Computed values

r2SCAN+D3(BJ)-ATM gives a (100)-oriented surface of VW (Cmmm) (4.6 Å film) a calculated band gap of 0.00 eV.
vdW-DF3-opt1 gives Zn3CdSSe2Te (Ima2) a directionally averaged hole effective mass (harmonic mean) of 0.160 m_0.